First-principles data

Crystal; Space group; System; Theory; Result
Li2CaSnS4; I-42m; -; r2SCAN+rVV10; "density 2.97 g/cm³; energy above competing phases 46 meV/atom; cohesive energy 4.03 eV/atom"
VPtO4; I41md, no. 109; -; r2SCAN+U; "density 8.29 g/cm³; energy above competing phases -4 meV/atom"
GaAlP2; Pmc21; -; r2SCAN; "density 3.22 g/cm³; energy above competing phases 11 meV/atom; cohesive energy 3.92 eV/atom"
ScSiTe; P4/nmm, no. 129; -; r2SCAN+D4; "density 5.25 g/cm³; energy above competing phases 194 meV/atom; states at Fermi level 0.45 per eV per atom"
Sn3CrZn8O2N10; Pc, no. 7; -; r2SCAN; "density 6.09 g/cm³; energy above competing phases 34 meV/atom; cohesive energy 3.63 eV/atom"
3R-silver gallium oxide; -; -; r2SCAN+rVV10; "density 7.32 g/cm³; energy above competing phases -69 meV/atom; cohesive energy 4.41 eV/atom"
Ag3PSe4; Cm; no spin; r2SCAN+rVV10; "density 5.83 g/cm³; cohesive energy 3.11 eV/atom"
Bi2S5; C2, no. 5; -; r2SCAN+D4; "density 5.06 g/cm³; energy above competing phases 34 meV/atom"
VTaN3; Pnma, no. 62; -; r2SCAN; "density 10.03 g/cm³; energy above competing phases 161 meV/atom; cohesive energy 6.46 eV/atom; states at Fermi level 0.29 per eV per atom"
K5CuO4; Cccm, no. 66; -; r2SCAN+U; "density 2.69 g/cm³; energy above competing phases 93 meV/atom"
TiNiO4; I41md, no. 109; -; r2SCAN+U; density 4.92 g/cm³
InAu3Ba3O6; R-3m, no. 166; -; r2SCAN; "density 7.30 g/cm³; energy above competing phases 109 meV/atom; cohesive energy 4.44 eV/atom"
Al6Ni5O14; P2/m, no. 10; -; r2SCAN; "density 4.87 g/cm³; energy above competing phases 31 meV/atom; cohesive energy 5.81 eV/atom"
strontium diazenide; I4/mmm, no. 139; -; r2SCAN; "density 4.15 g/cm³; energy above competing phases -185 meV/atom; cohesive energy 4.44 eV/atom; states at Fermi level 0.04 per eV per atom"
rock-salt lutetium monotelluride; Fm-3m, no. 225; -; PBEsol; "density 9.54 g/cm³; energy above competing phases 57 meV/atom; states at Fermi level 0.55 per eV per atom"
HoNiC2; Amm2; -; r2SCAN; "density 8.68 g/cm³; energy above competing phases -72 meV/atom; states at Fermi level 0.25 per eV per atom"
ZnAg4; I4/m, no. 87; -; r2SCAN; "density 9.91 g/cm³; energy above competing phases 16 meV/atom; cohesive energy 2.60 eV/atom; states at Fermi level 0.26 per eV per atom"
ordered HgTe0.8Se0.2; R3m, no. 160; -; r2SCAN+rVV10; "density 7.88 g/cm³; energy above competing phases 14 meV/atom; cohesive energy 1.81 eV/atom; states at Fermi level 0.01 per eV per atom"
AlRh2Cs2As2Te2; P-4m2, no. 115; -; r2SCAN; "density 5.69 g/cm³; energy above competing phases 125 meV/atom; cohesive energy 3.71 eV/atom; states at Fermi level 0.23 per eV per atom"
Ba2MnTiO6; Fm-3m; -; r2SCAN+U; "density 6.38 g/cm³; energy above competing phases 64 meV/atom"
Tb3PS2; Immm; -; r2SCAN; "density 7.22 g/cm³; energy above competing phases -3 meV/atom; states at Fermi level 0.34 per eV per atom"
Pd4Cu3H3; I4mm; -; r2SCAN+rVV10; "density 10.18 g/cm³; energy above competing phases 13 meV/atom; cohesive energy 3.81 eV/atom; states at Fermi level 0.20 per eV per atom"
ScBe2; P6/mmm; -; r2SCAN; "density 2.53 g/cm³; energy above competing phases 113 meV/atom; cohesive energy 3.93 eV/atom; states at Fermi level 0.48 per eV per atom"
Pb2Ag2Te2S; R-3m, no. 166; -; r2SCAN+rVV10; "density 7.97 g/cm³; energy above competing phases 30 meV/atom; cohesive energy 3.28 eV/atom"